DFT results

methyl-terminated amorphous SiO2 with residual OH (2.8 Si-CH3 and 1.4 OH per nm²), a model of SiOCH, reaction O-H* + Ti(NMe2)4 → O-Ti(NMe2)3* + HNMe2 (Ti(NMe2)4 = tetrakis(dimethylamido)titanium), 1.45 nm² slab cell, gas phase at 10 Pa
functional: transition-state theory on r2SCAN+rVV10
remark: this method missed its lab check on sticking probabilities; an upper limit; no saddle was found; one patch of a glass that a learned potential made; the slab may have a lower form
log10 of the net rate per site in s⁻¹ at 150 °C, ignoring competing reactions: 4.2
log10 of the net rate per site in s⁻¹ at 250 °C, ignoring competing reactions: 4.2
log10 of the net rate per site in s⁻¹ at 350 °C, ignoring competing reactions: 4.1
log10 of the net rate per site in s⁻¹ at 450 °C, ignoring competing reactions: 4.1

amorphous Si3N4 with 4.3 NH2 and 4.3 NH per nm², reaction [C4H10O3Si]H* + HfCl4 → [C4H10O3Si]HfCl3* + HCl at a full inhibitor layer of butyltrihydroxysilane (bound by Si(nBu)(OH)3 + NH2* → SiC4H11O3* + NH3; 3.4 per nm²), 1.16 nm² cell, gas at 10 Pa
functional: transition-state theory on HSE06-D3(BJ)//r2SCAN+rVV10
remark: not checked against measurements; from a constrained structure, not a true saddle; its edge-sharing tetrahedra may be unusually reactive; one patch of a glass that a learned potential made; the slab has a lower form; the top may be a constrained point on the way into the layer; with estimated vibrations
log10 of the net rate per site in s⁻¹ at 150 °C, ignoring competing reactions: 4.1
log10 of the net rate per site in s⁻¹ at 250 °C, ignoring competing reactions: 3.5
log10 of the net rate per site in s⁻¹ at 350 °C, ignoring competing reactions: 2.8

a-Al2O3 slab with 7.2 surface OH per nm², reaction Mo(CO)6 → Mo(CO)5* + CO at a full inhibitor layer of butanoic acid (bound by nPrCOOH + OH* → C4H7O2* + H2O; 4.5 per nm²), less one molecule per cell,, 1.11 nm² slab cell, gas phase at 10 Pa
functional: transition-state theory on rev-vdW-DF2//r2SCAN+rVV10
remark: not checked against measurements; an unconfirmed saddle; one patch of a glass that a learned potential made; the reference layer relaxed to a lower form; the slab has a lower form; with estimated vibrations
log10 of the net rate per site in s⁻¹ at 150 °C, ignoring competing reactions: -19.4
log10 of the net rate per site in s⁻¹ at 250 °C, ignoring competing reactions: -15.9
log10 of the net rate per site in s⁻¹ at 350 °C, ignoring competing reactions: -13.5

pristine Ru(0001), reaction [C2H3O2]* + Hf(NEtMe)4 → NEtMe* + [C2H3O2]Hf(NEtMe)3* (Hf(NEtMe)4 = tetrakis(ethylmethylamido)hafnium) at a full inhibitor layer of acetic acid (bound by AcOH → C2H3O2* + ½ H2; 7.6 per nm²), less one molecule per cell,, 1.57 nm² slab cell, gas phase at 10 Pa
functional: transition-state theory on optB88-vdW//r2SCAN+rVV10
remark: not checked against measurements; from a constrained structure, not a true saddle; the final products' energy is unknown; with estimated vibrations
log10 of the net rate per site in s⁻¹ at 150 °C, ignoring competing reactions: -32.3
log10 of the net rate per site in s⁻¹ at 250 °C, ignoring competing reactions: -27.4
log10 of the net rate per site in s⁻¹ at 350 °C, ignoring competing reactions: -24.1

bare W(110), reaction Hf(MeCp)2Me2 → Hf(MeCp)Me2* + MeCp* (Hf(MeCp)2Me2 = dimethylbis(methylcyclopentadienyl)hafnium), 1.13 nm² cell, gas at 10 Pa
functional: transition-state theory on rev-vdW-DF2//r2SCAN+rVV10
remark: this method missed its lab check on sticking probabilities; a higher saddle may lie on the way; crowded by its periodic images; no saddle was found; other bonds change too; the adsorbed molecule has a nearly broken bond; the product can fall back, so it assumes a further step that takes 1 s; with estimated vibrations
log10 of the net rate per site in s⁻¹ at 150 °C, ignoring competing reactions: -3.9
log10 of the net rate per site in s⁻¹ at 250 °C, ignoring competing reactions: -3.1
log10 of the net rate per site in s⁻¹ at 350 °C, ignoring competing reactions: -2.5
log10 of the net rate per site in s⁻¹ at 450 °C, ignoring competing reactions: -2.2

a-HfO2 slab with 6.7 surface OH per nm², reaction O-H* + Ru(EtCp)2 → O-Ru(EtCp)* + EtCpH (Ru(EtCp)2 = bis(ethylcyclopentadienyl)ruthenium) at a full inhibitor layer of butanethiol (bound by BuSH + OH* → C4H9S* + H2O; 3.3 per nm²), 1.19 nm² slab cell, gas phase at 10 Pa
functional: transition-state theory on optB88-vdW//r2SCAN+rVV10
remark: not checked against measurements; from a constrained structure, not a true saddle; one patch of a glass that a learned potential made; the separated products may be too high; with estimated vibrations
log10 of the net rate per site in s⁻¹ at 150 °C, ignoring competing reactions: -9.9
log10 of the net rate per site in s⁻¹ at 250 °C, ignoring competing reactions: -8.4
log10 of the net rate per site in s⁻¹ at 350 °C, ignoring competing reactions: -7.3

pristine (100) surface of TiN, reaction CoCp(CO)2 → Co(CO)2* + C5H5* (CoCp(CO)2 = dicarbonyl(cyclopentadienyl)cobalt), 1.16 nm² slab cell, gas phase at 10 Pa
functional: transition-state theory on optB88-vdW//r2SCAN+rVV10
remark: r2SCAN+rVV10 missed its lab check on sticking probabilities; a higher saddle may lie on the way; a lower path may exist; the adsorbed molecule has a nearly broken bond; the product can fall back, so it assumes a further step that takes 1 s; the saddle may be that of another motion
log10 of the net rate per site in s⁻¹ at 150 °C, ignoring competing reactions: -11.9
log10 of the net rate per site in s⁻¹ at 250 °C, ignoring competing reactions: -9.6
log10 of the net rate per site in s⁻¹ at 350 °C, ignoring competing reactions: -8.1
log10 of the net rate per site in s⁻¹ at 450 °C, ignoring competing reactions: -7.0

pristine Cu(111), reaction Ru(tmm)(CO)3 → Ru(tmm)(CO)2* + CO* (Ru(tmm)(CO)3 = tricarbonyl(trimethylenemethane)ruthenium) at a full inhibitor layer of CF3COOH (bound by CF3COOH → C2O2F3* + ½ H2; 6.1 per nm²), less one molecule per cell,, 1.48 nm² slab cell, gas phase at 10 Pa
functional: transition-state theory on rev-vdW-DF2//r2SCAN+rVV10
remark: not checked against measurements; a surface atom is drawn up, over an unknown barrier; an unconfirmed saddle; the inhibitors move aside, over an unknown barrier; the product can fall back, so it assumes a further step that takes 1 s; with estimated vibrations
log10 of the net rate per site in s⁻¹ at 150 °C, ignoring competing reactions: -24.9
log10 of the net rate per site in s⁻¹ at 250 °C, ignoring competing reactions: -22.6
log10 of the net rate per site in s⁻¹ at 350 °C, ignoring competing reactions: -21.1

pristine Mo(110), reaction MeSO3H → O3SMe* + H* (by O-H scission; MeSO3H = methanesulfonic acid), 1.12 nm² slab cell, gas phase at 10 Pa
functional: transition-state theory on r2SCAN+rVV10
remark: this method missed its lab check on sticking probabilities; a lower, reacted state exists; an upper limit; no saddle was found
log10 of the net rate per site in s⁻¹ at 150 °C, ignoring competing reactions: 4.4
log10 of the net rate per site in s⁻¹ at 250 °C, ignoring competing reactions: 4.4
log10 of the net rate per site in s⁻¹ at 350 °C, ignoring competing reactions: 4.3
log10 of the net rate per site in s⁻¹ at 450 °C, ignoring competing reactions: 4.3